Ge–Cl bond cleavage in Ge(OH)$_3$-Cl by HF in aqueous solution, 3 further explicit waters, etchant at 1 mol/L, associative path
functional: r2SCAN-D4/SMD//B3LYP-D4
remark: this method missed its lab check
G$_{rel}$ of the reactant complex (RC) at 25 °C, with the infinitely separated reactants set to zero: 12.4 kJ mol⁻¹
activation free energy ΔG‡ from the isolated reactants to TS1 at 25 °C (H transfer with formation of the Ge-F bond): 25.6 kJ mol⁻¹
Gibbs free energy of the first intermediate (adduct) relative to the separated reactants at 25 °C: -1.1 kJ mol⁻¹
relative Gibbs energy of TS2 (hydrogen transfer, 25 °C, separated reactants as zero): 0.9 kJ mol⁻¹
relative Gibbs energy of the adduct INT2 (25 °C, separated reactants as zero): 2.2 kJ mol⁻¹
product-complex free energy at 25 °C, referenced to the free reactants: 9.6 kJ mol⁻¹

Si$_{32}$C$_{16}$O$_{48}$H$_{32}$ model of organosilicate glass (SiCOH) in which one bridge in four is CH$_2$, one Xe atom
functional: transition-state theory on r2SCAN+rVV10
remark: not checked against measurements; the glass is a bond-switching model; may hold only below about 10^4 Pa; uncertain by an order of magnitude or more; a real film may be far more permeable
log₁₀[P/(mol m⁻¹ s⁻¹ Pa⁻¹)] for the dilute gas at 25 °C, 5-cell median: -38.3

Mo (110), bare, reaction Ru(tmm)(CO)3 → C7H5O3Ru* + H* (by C-H scission; Ru(tmm)(CO)3 = tricarbonyl(trimethylenemethane)ruthenium) at a full inhibitor layer of 3-hexyne (bound by hexyne → C6H9* + ½ H2; 3.3 per nm²), less one molecule per cell,, 1.54 nm² cell
functional: rev-vdW-DF2//r2SCAN+rVV10
remark: not checked against measurements; an unconfirmed saddle
TS energy relative to separated reactants: 0.01 eV
energy barrier with respect to the adsorbed state: 1.27 eV
ΔE‡ shift of the TS level by the inhibitor (inhibited − uninhibited, best site on each): 4.61 eV

clean Si(100)-p(2×2) with buckled dimers, O atom (in C5O5W; bonded to C, and to Si of the surface) of reacted W(CO)6 (split into C5O5W (on Si) and CO (on Si)), coverage 0.85 per nm²
functional: r2SCAN on r2SCAN+rVV10 geometries
remark: other products may be lower
ground-state q$_{Bader}$(O): -1.36 e
Bader charge of O with the core hole (hole charge included): -0.84 e
increase in the adsorbate's Bader electron population with the core hole (an overestimate of the charge transfer): 0.27

Rh(cyclo-CCHCHCHCH)(CO)$_2$ adsorbed on the Rh(211) surface
functional: rev-vdW-DF2
nearest-neighbor distance from adsorbate Rh to surface Rh: 2.66 Å
shortest adsorbate-to-substrate C–Rh bond distance: 1.92 Å
longest Rh-C bond length in the adsorbate: 2.11 Å
longest C-C bond length in the adsorbate: 1.48 Å
C–O bond length in the adsorbate: 1.18 Å

WSi$_2$ [I4/mmm], Si-site Sn at a (110) planar stacking fault (SF), with a shift of 1/4[1-11]
functional: PBEsol on r2SCAN geometries
remark: not checked against measurements
segregation energy at the site closest to the fault plane (negative = bound): 0.100 eV
segregation energy at the lowest-energy site near the fault (negative = bound): -0.010 eV

surface-hydroxylated α-Al$_2$O$_3$(0001) with bridge-bonded OH at an areal density of 15.3 nm⁻², band of the bend of OH bonded to two Al (the 3rd highest in wavenumber of 3 such; 2 modes per cell) at the reacting site before the step O-H* + MoF6 → O-MoF5* + HF, 1.4 nm² cell
functional: PBEsol
remark: not checked against measurements; less sure, as it couples to atoms that were held
infrared intensity per cell for polarization perpendicular to the surface: 10 km/mol

AuLa [Cmcm], r2SCAN structure, axes a < c < b
functional: LAK
average Fermi velocity: 5.60 ×10⁵ m/s

MoO2Cl adsorbed on Si-terminated tetragonal MoSi2(112)
functional: RPBE//rev-vdW-DF2
remark: the same calculation in rev-vdW-DF2 missed its lab check; the surface itself rearranges
E$_{ad}$ (negative = bound): -3.54 eV
E$_f$ (vs. Mo(s), HCl(g), H$_2$O(g), H$_2$(g)): -2.24 eV

InGaZnO$_4$ (amorphous, low density, 4.75 g/cm³), Zn atom (bonded to 4 O at 1.92 to 2.04 Å), defect-free, quenched sample 5
functional: HSE06 on r2SCAN geometries
remark: such values missed their lab check; a learned potential made the glass
zinc-67 quadrupolar coupling C_Q: 30.6 MHz

solution-phase reaction Si(CH$_3$)$_3$(OSiH$_3$) + H$_3$PO$_4$ → Si(CH$_3$)$_3$(OP(O)(OH)$_2$) + SiH$_3$(OH) (solvent: water), undissociated molecules at 1 mol/L in pure water, no explicit solvent
functional: DLPNO-CCSD(T)/CBS//B3LYP-D4 plus ωB97M-V/SMD solvation
remark: checked against only a few measurements
Gibbs free energy of reaction at 25 °C: -1.2 kJ mol⁻¹

amorphous SiO$_2$ with a surface OH density of 4.1 nm⁻², band of the rock of CH3 bonded to Si (2 modes per cell) at the reacting site after the step O-H* + SiMe2(NMe2)2 → O-SiMe(NMe2)2* + CH4, 1.5 nm² cell
functional: rev-vdW-DF2
remark: not checked against measurements; one small patch, and a learned potential made the glass; the product may have lower forms
infrared intensity per cell for polarization perpendicular to the surface: 13 km/mol